- monoclinic RbCaBrI₂ (P2₁/m), (010) surface plane, 4.6 Å slab: r²SCAN+SOC (remark: doubtful: it includes the strain energy of another functional's geometry) surface energy 0.1 J/m2
- Hf3C2N (P-3m1), (10-10) surface, 8.4 Å film: PET-OMAD-S (machine-learned potential) surface energy 3.9 J/m2
- orthorhombic CoNiSi (Pnma), (110) surface plane, 4.4 Å slab: vdW-DF-cx (remark: doubtful: it includes the strain energy of another functional's geometry) surface energy 2.8 J/m2
- orthorhombic WPt₂Ge₃ (Pmc2₁), (110) surface plane, 10.1 Å slab: DFT (LDA) (remark: doubtful: it includes the strain energy of another functional's geometry) surface energy 1.9 J/m2
- Ta2Ni3Zn (P63/mmc), (10-10) surface, 12.6 Å film: SevenNet-0 (machine-learned potential) surface energy 2.0 J/m2
- Hg3ZnSe4 (I-42m), (100) surface, 6.0 Å film: DFT-PBEsol surface energy 0.5 J/m2
- monoclinic Ca₂Pt₂In (C2/c), (100) surface plane, 4.8 Å slab: r²SCAN+SOC (remark: doubtful: it includes the strain energy of another functional's geometry) surface energy 1.0 J/m2
- cubic IrPt₃ (Pm-3m), (311) surface plane, 11.7 Å slab: HSEsol (remark: doubtful: it includes the strain energy of another functional's geometry) surface energy 2.4 J/m2